We ran r2SCAN+rVV10 on the reaction In(CH3)3(g) + H* → In(CH3)2* + CH4(g) (exchange with a surface group; the molecule's C atom bonds to the surface group's H atom, and the rest of the molecule stays on the surface) at a surface N adatom on H-covered GaN(0001) with a 2×2 N-adatom reconstruction (1.05 nm² simulation cell) (remark: not checked against measurements) and found that its Ea from the adsorbed state is 1.33 eV, its apparent activation energy (TS relative to the separated reactants) is 0.40 eV, its barrier for the back reaction of the adsorbed products is 1.53 eV and its effective energy barrier including the desorption step (largest climb from any state to any later state) is 1.33 eV. We ran HSE06-D3(BJ)//r2SCAN+rVV10 on the etch step (*Si)3Si• + HCl(g) → (*Si)3SiCl + H(g) (the dangling bond taking Cl from HCl) on Si(111) with one F on each top Si atom (in-plane supercell area: 1.15 nm2) (remark: this method missed its lab check on barriers; semilocal DFT tends to lower or remove radicals' barriers) and found that its Ea from the adsorbed state is 0.95 eV, its energy of the transition state relative to the isolated reactants is 0.68 eV and its ETS − E_products(ads) is 0.34 eV.